Calculations on the band of the Si-O stretch of OH bonded to Si (mixed with the bend of OH bonded to Si; motion of the slab's own bonds; 6 modes per cell) at the reacting site before the step O-SiMe3* + Si2Cl6 → O-Si(SiCl3)Cl2* + SiMe3Cl (earlier: SiMe3(NMe2) binds at O-H and loses NMe2 as HNMe2; SiCl3 = trichlorosilyl) on OH-terminated α-cristobalite SiO$_{2}$(101) with 4.9 single Si-OH groups per nm² (in-plane cell area of 1.6 nm²) with GGA-PBEsol yield a d$_{avg}$ of the bonds involved in the stretching mode of 1.641 Å.